We ran r²SCAN on TaMo<sub>2</sub>W<sub>3</sub>Al<sub>2</sub> (C2) and found that its crystallographic density D<sub>x</sub> is 13.01 g/cm3, its average distance from each atom to its closest neighbor is 2.571 Å, its lattice constant a is 7.057 Å, its b-axis length is 7.058 Å, its length of lattice vector c is 5.015 Å and its conventional unit-cell parameter β is 90.03 degrees.

When SbBSe (R-3m) is calculated with r2SCAN+rVV10, the lattice constant a is 3.478 Å, the length of lattice vector c is 32.74 Å, the crystallographic density D<sub>x</sub> is 6.145 g/cm3 and the average distance from each atom to its closest neighbor is 2.472 Å.